DFT results

single F-for-O substitution in a low-density model of amorphous InGaZnO4 at 5.24 g/cm³, parent site O, CN = 3: Zn (2.00 Å), In (2.04 Å), In (2.05 Å) by HISS (remark: a learned potential made the glass; not checked against measurements; one site in one model) => reaction energy of filling the O vacancy (negative if favourable) (from ½F2, charge 0 when empty and +1 when filled, Fermi level at the conduction band minimum) -3.85 eV, reaction energy of filling the O vacancy (negative if favourable) (from ½F2, charge +2 when empty and +1 when filled, Fermi level at the conduction band minimum) -4.72 eV
F-for-O substitution in amorphous In-Zn oxide with 1 In to every 5 Zn, O site, d(O–Zn) = 1.96, 1.98, 2.00 Å and d(O–In) = 2.23 Å in the defect-free cell by r2SCAN (remark: a learned potential made the glass; not checked against measurements; one site in one model) => reaction energy of filling the O vacancy (negative if favourable) (from ½F2, charge 0 when empty and +1 when filled, Fermi level at the conduction band minimum) -4.94 eV, reaction energy of filling the O vacancy (negative if favourable) (from ½F2, charge +2 when empty and +1 when filled, Fermi level at the conduction band minimum) -4.66 eV
one N atom replacing one O atom in amorphous In-Ga-Zn oxide (In:Ga:Zn atomic ratio 5:1:6), O site coordinated by two Zn (1.97, 2.33 Å) and two In (2.05, 2.12 Å) in the pristine host by HSE06 (relaxed in HSE06) (remark: a learned potential made the glass; not checked against measurements, and a related check on crystals missed; one site in one model) => reaction energy of filling the O vacancy (negative if favourable) (from ½N2, charge 0 when empty and -1 when filled, Fermi level at the conduction band minimum) 1.03 eV, reaction energy of filling the O vacancy (negative if favourable) (from ½N2, charge +2 when empty and -1 when filled, Fermi level at the conduction band minimum) 1.20 eV
F-for-O substitution in amorphous In-Ga oxide with 1 In to every 1 Ga, O site, d(Ga–O) = 1.84, 1.86 Å and d(In–O) = 2.08 Å in the defect-free cell by r2SCAN (remark: a learned potential made the glass; not checked against measurements; one site in one model) => reaction energy of filling the O vacancy (negative if favourable) (from ½F2, charge 0 when empty and +1 when filled, Fermi level at the conduction band minimum) -4.80 eV, reaction energy of filling the O vacancy (negative if favourable) (from ½F2, charge +2 when empty and +1 when filled, Fermi level at the conduction band minimum) -3.71 eV
N-for-O substitution in amorphous Ga-Zn oxide with 1 Ga to every 1 Zn, O site, d(Ga–O) = 1.83, 1.88 Å and d(Zn–O) = 1.99 Å in the defect-free cell by DD-PBE0 (remark: a learned potential made the glass; not checked against measurements, and a related check on crystals missed; one site in one model) => reaction energy of filling the O vacancy (negative if favourable) (from ½N2, charge 0 when empty and -1 when filled, Fermi level at the conduction band minimum) -1.65 eV, reaction energy of filling the O vacancy (negative if favourable) (from ½N2, charge +2 when empty and -1 when filled, Fermi level at the conduction band minimum) -4.04 eV
Cl-for-O substitution in amorphous In-Ga oxide with 3 In to every 1 Ga, O site, d(Ga–O) = 1.84, 1.88 Å and d(In–O) = 2.18 Å in the defect-free cell by HSE06 (remark: a learned potential made the glass; not checked against measurements; one site in one model) => reaction energy of filling the O vacancy (negative if favourable) (from ½Cl2, charge 0 when empty and +1 when filled, Fermi level at the conduction band minimum) -1.74 eV, reaction energy of filling the O vacancy (negative if favourable) (from ½Cl2, charge +2 when empty and +1 when filled, Fermi level at the conduction band minimum) -1.50 eV
N on O's site in amorphous In-Ga oxide (In:Ga = 1:5), at an O site originally bonded to Ga at 1.84 Å, Ga at 1.90 Å, Ga at 1.98 Å by DD-PBE0 (remark: a learned potential made the glass; not checked against measurements, and a related check on crystals missed; one site in one model; includes a lasting rearrangement of the glass) => reaction energy of filling the O vacancy (negative if favourable) (from ½N2, charge 0 when empty and -1 when filled, Fermi level at the conduction band minimum) -0.98 eV, reaction energy of filling the O vacancy (negative if favourable) (from ½N2, charge +2 when empty and -1 when filled, Fermi level at the conduction band minimum) -2.26 eV
one N atom replacing one O atom in amorphous In-Ga-Zn oxide (In:Ga:Zn atomic ratio 1:2:1), at the oxygen site whose three bonds to gallium measured 1.82, 1.85 and 2.09 Å before defect formation by HISS (remark: a learned potential made the glass; not checked against measurements, and a related check on crystals missed; one site in one model) => reaction energy of filling the O vacancy (negative if favourable) (from ½N2, charge 0 when empty and -1 when filled, Fermi level at the conduction band minimum) -0.27 eV, reaction energy of filling the O vacancy (negative if favourable) (from ½N2, charge +2 when empty and -1 when filled, Fermi level at the conduction band minimum) -2.15 eV
N-for-O substitution in amorphous In-Zn oxide with 2 In to every 1 Zn, parent site O, CN = 3: Zn (1.90 Å), In (2.05 Å), In (2.08 Å) by HSE06 (relaxed in HSE06) (remark: a learned potential made the glass; not checked against measurements, and a related check on crystals missed; one site in one model; includes a lasting rearrangement of the glass) => reaction energy of filling the O vacancy (negative if favourable) (from ½N2, charge 0 when empty and -1 when filled, Fermi level at the conduction band minimum) 1.15 eV, reaction energy of filling the O vacancy (negative if favourable) (from ½N2, charge +2 when empty and -1 when filled, Fermi level at the conduction band minimum) 1.63 eV
F occupying the oxygen site in a-In2O3, at the oxygen site whose three bonds to indium measured 2.09, 2.14 and 2.17 Å before defect formation by DD-PBE0 (remark: a learned potential made the glass; not checked against measurements; one site in one model) => reaction energy of filling the O vacancy (negative if favourable) (from ½F2, charge +2 when empty and +1 when filled, Fermi level at the conduction band minimum) -3.41 eV
N on O's site in amorphous In-Zn oxide (In:Zn = 1:2), at an O site originally bonded to Zn at 1.88 Å, In at 2.03 Å, In at 2.05 Å by HSE06 (remark: a learned potential made the glass; not checked against measurements, and a related check on crystals missed; one site in one model) => reaction energy of filling the O vacancy (negative if favourable) (from ½N2, charge 0 when empty and -1 when filled, Fermi level at the conduction band minimum) 1.05 eV, reaction energy of filling the O vacancy (negative if favourable) (from ½N2, charge +2 when empty and -1 when filled, Fermi level at the conduction band minimum) 0.00 eV
N-for-O substitution in amorphous In-Ga oxide with 1 In to every 2 Ga, at the oxygen site whose three bonds to gallium measured 1.87, 1.88 and 2.04 Å before defect formation by HSE06 (relaxed in HSE06) (remark: a learned potential made the glass; not checked against measurements, and a related check on crystals missed; one site in one model) => reaction energy of filling the O vacancy (negative if favourable) (from ½N2, charge 0 when empty and -1 when filled, Fermi level at the conduction band minimum) -0.82 eV, reaction energy of filling the O vacancy (negative if favourable) (from ½N2, charge +2 when empty and -1 when filled, Fermi level at the conduction band minimum) -0.59 eV
one N atom replacing one O atom in amorphous In-Ga-Zn oxide (In:Ga:Zn atomic ratio 1:3:2), averaged over sites by HSE06 (relaxed in HSE06) (remark: a learned potential made the glass; not checked against measurements, and a related check on crystals missed) => reaction energy of filling the O vacancy (negative if favourable) (from ½N2, charge 0 when empty and -1 when filled, Fermi level at the conduction band minimum) -0.09 eV, reaction energy of filling the O vacancy (negative if favourable) (from ½N2, charge +2 when empty and -1 when filled, Fermi level at the conduction band minimum) -1.01 eV
F on O's site in amorphous In-Ga-Zn oxide (In:Ga:Zn = 2:1:3), at an O site originally bonded to Ga at 1.87 Å, Zn at 1.97 Å, Zn at 2.02 Å, Zn at 2.20 Å by r2SCAN (remark: a learned potential made the glass; not checked against measurements; one site in one model) => reaction energy of filling the O vacancy (negative if favourable) (from ½F2, charge 0 when empty and +1 when filled, Fermi level at the conduction band minimum) -5.32 eV, reaction energy of filling the O vacancy (negative if favourable) (from ½F2, charge +2 when empty and +1 when filled, Fermi level at the conduction band minimum) -4.19 eV
N-for-O substitution in amorphous In-Zn oxide with 1 In to every 1 Zn, host O site with Zn/In/Zn/In neighbours originally at 1.95/2.07/2.08/2.14 Å by HSE06 (relaxed in HSE06) (remark: a learned potential made the glass; not checked against measurements, and a related check on crystals missed; one site in one model) => reaction energy of filling the O vacancy (negative if favourable) (from ½N2, charge 0 when empty and -1 when filled, Fermi level at the conduction band minimum) 0.70 eV, reaction energy of filling the O vacancy (negative if favourable) (from ½N2, charge +2 when empty and -1 when filled, Fermi level at the conduction band minimum) 0.52 eV
one N atom replacing one O atom in amorphous In-Ga-Zn oxide (In:Ga:Zn atomic ratio 4:2:3), O site, original bond lengths Ga–O 1.82 Å, Zn–O 1.97 and 2.02 Å, In–O 2.26 Å by HSE06 (remark: a learned potential made the glass; not checked against measurements, and a related check on crystals missed; one site in one model) => reaction energy of filling the O vacancy (negative if favourable) (from ½N2, charge 0 when empty and -1 when filled, Fermi level at the conduction band minimum) 0.50 eV, reaction energy of filling the O vacancy (negative if favourable) (from ½N2, charge +2 when empty and -1 when filled, Fermi level at the conduction band minimum) 0.98 eV
one F atom replacing one O atom in amorphous In-Ga-Zn oxide (In:Ga:Zn atomic ratio 3:1:2), O site, originally CN = 4 with r(Zn–O) = 1.96, 2.05 Å and r(In–O) = 2.11, 2.31 Å by DD-PBE0 (remark: a learned potential made the glass; not checked against measurements; one site in one model) => reaction energy of filling the O vacancy (negative if favourable) (from ½F2, charge 0 when empty and +1 when filled, Fermi level at the conduction band minimum) -4.51 eV, reaction energy of filling the O vacancy (negative if favourable) (from ½F2, charge +2 when empty and +1 when filled, Fermi level at the conduction band minimum) -4.58 eV
N-for-O substitution in amorphous In-Zn oxide with 1 In to every 3 Zn, O site, d(O–Zn) = 1.95, 2.00, 2.03 Å and d(O–In) = 2.05 Å in the defect-free cell by HSE06 (relaxed in HSE06) (remark: a learned potential made the glass; not checked against measurements, and a related check on crystals missed; one site in one model) => reaction energy of filling the O vacancy (negative if favourable) (from ½N2, charge 0 when empty and -1 when filled, Fermi level at the conduction band minimum) 0.76 eV, reaction energy of filling the O vacancy (negative if favourable) (from ½N2, charge +2 when empty and -1 when filled, Fermi level at the conduction band minimum) 0.27 eV
one F atom replacing one O atom in amorphous In-Ga-Zn oxide (In:Ga:Zn atomic ratio 2:1:1), oxygen position formerly bound to one zinc (1.94 Å) and three indium atoms (2.12, 2.14, 2.19 Å) by HSE06 (relaxed in HSE06) (remark: a learned potential made the glass; not checked against measurements; one site in one model) => reaction energy of filling the O vacancy (negative if favourable) (from ½F2, charge 0 when empty and +1 when filled, Fermi level at the conduction band minimum) -4.23 eV, reaction energy of filling the O vacancy (negative if favourable) (from ½F2, charge +2 when empty and +1 when filled, Fermi level at the conduction band minimum) -4.59 eV
one Cl atom replacing one O atom in amorphous In-Ga-Zn oxide (In:Ga:Zn atomic ratio 4:1:1), averaged over sites by r2SCAN (remark: a learned potential made the glass; not checked against measurements; the sites that gave a value needn't be typical) => reaction energy of filling the O vacancy (negative if favourable) (from ½Cl2, charge +2 when empty and +1 when filled, Fermi level at the conduction band minimum) -1.07 eV
N-for-O substitution in amorphous Ga-Zn oxide with 2 Ga to every 1 Zn, at the oxygen site whose three bonds to gallium measured 1.86, 1.92 and 2.02 Å before defect formation by DD-PBE0 (remark: a learned potential made the glass; not checked against measurements, and a related check on crystals missed; one site in one model) => reaction energy of filling the O vacancy (negative if favourable) (from ½N2, charge 0 when empty and -1 when filled, Fermi level at the conduction band minimum) -1.55 eV, reaction energy of filling the O vacancy (negative if favourable) (from ½N2, charge +2 when empty and -1 when filled, Fermi level at the conduction band minimum) -3.01 eV
one F atom replacing one O atom in amorphous In-Ga-Zn oxide (In:Ga:Zn atomic ratio 3:1:1), O site, d(O–In) = 2.10, 2.18, 2.23, 2.40 Å in the pristine structure by HSE06 (relaxed in HSE06) (remark: a learned potential made the glass; not checked against measurements; one site in one model) => reaction energy of filling the O vacancy (negative if favourable) (from ½F2, charge 0 when empty and +1 when filled, Fermi level at the conduction band minimum) -4.56 eV, reaction energy of filling the O vacancy (negative if favourable) (from ½F2, charge +2 when empty and +1 when filled, Fermi level at the conduction band minimum) -4.19 eV
F occupying the oxygen site in a-Ga2O3, averaged over sites by HSE06 (relaxed in HSE06) (remark: a learned potential made the glass; not checked against measurements) => reaction energy of filling the O vacancy (negative if favourable) (from ½F2, charge 0 when empty and +1 when filled, Fermi level at the conduction band minimum) -3.57 eV, reaction energy of filling the O vacancy (negative if favourable) (from ½F2, charge +2 when empty and +1 when filled, Fermi level at the conduction band minimum) -5.27 eV
F on O's site in amorphous In-Ga-Zn oxide (In:Ga:Zn = 1:3:6), at an O site originally bonded to Ga at 1.87 Å, Zn at 1.97 Å, Zn at 2.05 Å, Zn at 2.05 Å by DD-PBE0 (remark: a learned potential made the glass; not checked against measurements; one site in one model; includes a lasting rearrangement of the glass) => reaction energy of filling the O vacancy (negative if favourable) (from ½F2, charge 0 when empty and +1 when filled, Fermi level at the conduction band minimum) -4.25 eV, reaction energy of filling the O vacancy (negative if favourable) (from ½F2, charge +2 when empty and +1 when filled, Fermi level at the conduction band minimum) -5.22 eV